DFT results

Task: estimate the ωB97M-V//PBE0-D3(BJ) result for the gas-phase reaction [La(NHtBu)3]2 → 2 La(NHtBu)3 (remark: not checked against measurements).
Answer: dissociation enthalpy at 298 K 222.0 kJ/mol, Gibbs energy of reaction at 298 K and 1 bar 163 kJ/mol, Gibbs energy of reaction at 500 K and 1 bar 120 kJ/mol and Gibbs energy of reaction at 700 K and 1 bar 77 kJ/mol

Q: What does ωB97M-V//PBE0-D3(BJ) give for the gas-phase reaction [Mg(OH)2]2 → 2 Mg(OH)2 (remark: not checked against measurements)?
A: The dissociation enthalpy at 298 K is 283.7 kJ/mol, the Gibbs energy of reaction at 298 K and 1 bar is 228 kJ/mol, the Gibbs energy of reaction at 500 K and 1 bar is 191 kJ/mol and the Gibbs energy of reaction at 700 K and 1 bar is 156 kJ/mol.